| Compound | Case | Theory | Remark | Quadrupole coupling C_Q of ¹⁷O [MHz] |
|---|---|---|---|---|
| amorphous InGaZnO4 | O atom (bonded to 1 In and 2 Ga; 3.14 Å from the defect) at an O vacancy holding one H (charge -1; as H on metal; the missing O was bonded to 2 In and 2 Zn; nearest metals In at 2.0 Å, Zn at 2.0 Å, In at 2.5 Å, Zn at 2.8 Å and Ga at 3.6 Å) | HSE06 on r2SCAN geometries | such values missed their lab check; a learned potential made the glass; it may ionize in a larger cell; metals trap two of the electrons, and in HSE06 such forms are almost never as stable as charge +1 | 4.68 |